Simulation summary

Crystal	Symmetry	Case	Theory	Remark	Electron effective mass [electron masses]
ordered Zr₀.₅Ti₀.₅GeO₄	P2/c	superlattice, 2/2 stacking	DFT (PBEsol)	doubtful	3.77
ordered KAlSe₀.₅S₁.₅	Cm	-	HSE06 hybrid DFT	doubtful	0.39
ordered Ag₂SiTe₀.₅S₀.₅Se₂	Cm	superlattice, 1/1 stacking	r2SCAN meta-GGA	-	0.19
Zn₅CdSe₃S₃	R3	superlattice, 2/2 stacking	r2SCAN meta-GGA	-	0.16
lithium metathioborate (LiBS₂)	I4̄2d	-	DFT (PBEsol)	-	0.41
KNaCu2Se2	P-3m1	-	optB88-vdW	-	0.08
ordered KAu₂As₀.₅P₀.₅	I4̄	superlattice, 1/1 stacking	DFT (PBEsol)	-	0.29
ScInN2	Pmm2	3 + 3 superlattice	DFT (PBEsol)	-	0.25
tetragonal LaVO4	I41/amd	-	WC	-	1.12
ScLuH₂Br₄	P3̄m1	superlattice, 2/2 stacking	rev-vdW-DF2	-	4.00
SrAsH	R3m	-	HSE06 hybrid DFT	-	0.37